Calculated properties

## bixbyite indium sesquioxide [No. 206], N–Mo complex (N_O–Mo_In), charge +1, spin 1/2, on the In site with 6 O at a mean 2.19 Å, about C1 symmetry, nucleus: In with 5 O at 2.16 to 2.19 Å and 1 N at 2.40 Å, 3.31 Å from the atom with the most spin
r²SCAN on HSE06 geometries results
remark: the isotropic part lacks core polarization
isotropic ¹¹⁵In hyperfine coupling a: 60.0 MHz
axial ¹¹⁵In hyperfine coupling b (A∥ = a + 2b): -0.71 MHz